Calculated properties

Compound  Case  Method  Remark  Result
α-cristobalite SiO2(101) with 4.9 single silanols per nm²  reaction O-BF2* + H2O → O-BF(OH)* + HF (co-reactant's ligand exchange; following O-H* + BF3 → O-BF2* + HF; the grafted B is bonded to one O of the surface), 1.63 nm² cell  transition-state theory on HSE06-D3(BJ)//r2SCAN+rVV10 with a CCSD(T) cluster correction  r2SCAN+rVV10 missed its lab check on barriers; the products lie above the transition state  log10 k for the surface reaction of the adsorbed reactant (k in s⁻¹, 300 °C) 5.5; log10 k for the surface reaction of the adsorbed reactant (k in s⁻¹, 400 °C) 6.5
a free-standing (100) film of 6 cation layers cut from polar orthorhombic (Pca21) HfO2  polar axis c, with 1 HCl taken up on each face per 25 Å² cell  r2SCAN+rVV10  not checked against measurements; the bare film is only metastable  [E(slab + n HCl) − E(bare slab) − n E(HCl)]/n -1.774 eV